We ran r²SCAN on the 119Sn Mössbauer spectrum of MgRhPdSn (space group F-43m) and found that its Sn IS vs. CaSnO3 or SnO2 is 1.29 mm/s and its Sn quadrupole splitting is 0.00 mm/s.
When the 119Sn Mössbauer spectrum of In5GaSn (space group Imma) is calculated with r²SCAN, the Sn IS vs. CaSnO3 or SnO2 is 2.86 mm/s, the Sn quadrupole splitting is -0.27 mm/s, the electric field gradient Vzz at Sn is 3.24 ×10²¹ V/m² and the Sn quadrupolar asymmetry parameter ηQ is 0.07.
We ran r²SCAN on the 119Sn Mössbauer resonance in BaSnS2O8 (space group P-3) and found that its Sn IS vs. CaSnO3 or SnO2 is 4.65 mm/s, its Sn quadrupole splitting is 0.39 mm/s, its electric field gradient Vzz at Sn is -4.66 ×10²¹ V/m² and its Sn quadrupolar asymmetry parameter ηQ is 0.00.
When the 119Sn Mössbauer resonance in SnZr6Sb (space group Amm2) is calculated with r²SCAN, the Sn IS vs. CaSnO3 or SnO2 is 1.54 mm/s, the Sn quadrupole splitting is -0.17 mm/s, the electric field gradient Vzz at Sn is 1.97 ×10²¹ V/m² and the Sn quadrupolar asymmetry parameter ηQ is 0.52.